Within r²SCAN, In1 Ru6 V5 [No. 71] is found to have a closest V–Ru contact distance of 2.55 angstrom and a closest Ru–In contact distance of 2.69 angstrom.
Rb2CuCl3F [Amm2] was studied in r2SCAN+U+rVV10, where its closest Cu–F contact distance equals 1.91 angstrom, its closest Cu–Cl contact distance equals 2.24 angstrom and its closest Rb–F contact distance equals 2.91 angstrom.
Ir3 Np2 P4 Tc1 [No. 115] was studied in r²SCAN, where its closest Ir–P contact distance equals 2.35 angstrom, its closest Tc–P contact distance equals 2.42 angstrom and its closest Np–P contact distance equals 3.07 angstrom.
SrRu4As12 [Im-3] was studied in r²SCAN, where its closest Ru–As contact distance equals 2.46 angstrom and its closest Sr–As contact distance equals 3.28 angstrom.
Within r²SCAN, Cs2 Np1 O6 Pr1 [No. 225] is found to have a closest Np–O contact distance of 2.03 angstrom, a closest Pr–O contact distance of 2.44 angstrom and a closest Cs–O contact distance of 3.17 angstrom.
K2 S5 Ti2 [No. 15] was studied in r²SCAN, where its closest Ti–S contact distance equals 2.25 angstrom and its closest K–S contact distance equals 3.08 angstrom.
Mg2MnPd9 [P4/mmm] was studied in r²SCAN, where its closest Mn–Pd contact distance equals 2.75 angstrom, its dNN(Pd–Pd) equals 2.75 angstrom and its closest Mg–Pd contact distance equals 2.77 angstrom.
Within r²SCAN, Fr3RhF6 [Fm-3m] is found to have a closest Rh–F contact distance of 1.99 angstrom and a closest Fr–F contact distance of 2.84 angstrom.
K3ZnNi2F9 [P-3m1] was studied in r2SCAN+U, where its closest Ni–F contact distance equals 2.00 angstrom, its closest Zn–F contact distance equals 2.02 angstrom and its closest K–F contact distance equals 2.84 angstrom.
Within r2SCAN+rVV10, Te4 Y5 Zn1 [No. 87] is found to have a closest Y–Zn contact distance of 2.83 angstrom and a closest Y–Te contact distance of 3.06 angstrom.
C14H10FNO2 [No. 2] was studied in r2SCAN+rVV10, where its closest H–N contact distance equals 1.02 angstrom, its closest C–H contact distance equals 1.08 angstrom, its closest C–O contact distance equals 1.22 angstrom, its closest C–F contact distance equals 1.36 angstrom, its dNN(C–C) equals 1.37 angstrom and its closest C–N contact distance equals 1.38 angstrom.
Within r²SCAN, Ga1 Ir1 Li1 V1 [No. 216] is found to have a closest Li–Ga contact distance of 2.57 angstrom, a closest Li–V contact distance of 2.57 angstrom and a closest V–Ir contact distance of 2.57 angstrom.
Within r²SCAN, La2OsO5 [I4/m] is found to have a closest Os–O contact distance of 1.93 angstrom and a closest La–O contact distance of 2.41 angstrom.
Within r²SCAN, Am1 Na6 O6 [No. 148] is found to have a closest Am–O contact distance of 2.10 angstrom and a closest Na–O contact distance of 2.29 angstrom.
EuThPd2 [P21/m] was studied in r²SCAN, where its closest Th–Pd contact distance equals 2.94 angstrom and its closest Eu–Pd contact distance equals 3.19 angstrom.
fcc krypton [No. 225] was studied in r2SCAN+rVV10, where its dNN(Kr–Kr) equals 3.94 angstrom.
Within r²SCAN, Ga1 Pt5 [No. 65] is found to have a dNN(Pt–Pt) of 2.71 angstrom and a closest Pt–Ga contact distance of 2.72 angstrom.
Within r²SCAN, Hg1 K3 Np2 O9 [No. 164] is found to have a closest Np–O contact distance of 1.96 angstrom, a closest Hg–O contact distance of 2.33 angstrom and a closest K–O contact distance of 2.99 angstrom.
Hf3Zr3AuSb2 [P-62m] was studied in r²SCAN, where its closest Hf–Au contact distance equals 2.72 angstrom, its closest Hf–Sb contact distance equals 2.95 angstrom and its closest Zr–Sb contact distance equals 3.02 angstrom.
Na2 Pa1 Sc1 Te4 [No. 10] was studied in r2SCAN+rVV10, where its closest Sc–Te contact distance equals 2.98 angstrom, its closest Pa–Te contact distance equals 3.09 angstrom and its closest Na–Te contact distance equals 3.12 angstrom.
As1 N1 P2 Sr6 [No. 14] was studied in r2SCAN+rVV10, where its closest Sr–N contact distance equals 2.59 angstrom, its closest Sr–As contact distance equals 2.99 angstrom and its closest Sr–P contact distance equals 3.04 angstrom.
Within r²SCAN, As2 P2 Ti1 Zr3 [No. 156] is found to have a closest Ti–P contact distance of 2.47 angstrom, a closest Zr–P contact distance of 2.58 angstrom, a closest Ti–As contact distance of 2.68 angstrom and a closest Zr–As contact distance of 2.78 angstrom.
Ag3 Na3 P2 [No. 166] was studied in r²SCAN, where its closest Ag–P contact distance equals 2.46 angstrom, its closest Na–P contact distance equals 2.84 angstrom and its dNN(Na–Na) equals 3.52 angstrom.
Within r2SCAN+U, Cd1 Fe1 O12 P3 Ti1 [No. 161] is found to have a closest P–O contact distance of 1.51 angstrom, a closest Ti–O contact distance of 1.88 angstrom, a closest Fe–O contact distance of 1.92 angstrom and a closest Cd–O contact distance of 2.31 angstrom.
Within r²SCAN, PrCr2Al20 [Fd-3m] is found to have a closest Cr–Al contact distance of 2.55 angstrom, a dNN(Al–Al) of 2.70 angstrom and a closest Pr–Al contact distance of 3.12 angstrom.
Pb2HgS2I2 [C2/m] was studied in r2SCAN+rVV10, where its closest Hg–S contact distance equals 2.34 angstrom, its closest Pb–S contact distance equals 2.80 angstrom and its closest Pb–I contact distance equals 3.46 angstrom.
Within r2SCAN+rVV10, CsHgI3 [C2/m] is found to have a closest Hg–I contact distance of 2.75 angstrom and a closest Cs–I contact distance of 3.87 angstrom.
Within r²SCAN, Al7 Th2 [No. 55] is found to have a dNN(Al–Al) of 2.64 angstrom and a closest Th–Al contact distance of 3.26 angstrom.
Cs4 O5 Pa1 [No. 79] was studied in r2SCAN+rVV10, where its closest Pa–O contact distance equals 2.08 angstrom and its closest Cs–O contact distance equals 2.94 angstrom.
Co1 Ga8 Tb2 [No. 123] was studied in r²SCAN, where its closest Co–Ga contact distance equals 2.46 angstrom, its dNN(Ga–Ga) equals 2.54 angstrom and its closest Tb–Ga contact distance equals 2.97 angstrom.
Cu1 Mn1 Rh6 [No. 123] was studied in r²SCAN, where its closest Mn–Rh contact distance equals 2.67 angstrom, its closest Rh–Cu contact distance equals 2.67 angstrom and its dNN(Rh–Rh) equals 2.67 angstrom.
Ce1 La5 P6 [No. 12] was studied in r2SCAN+rVV10, where its closest Ce–P contact distance equals 2.97 angstrom and its closest La–P contact distance equals 3.01 angstrom.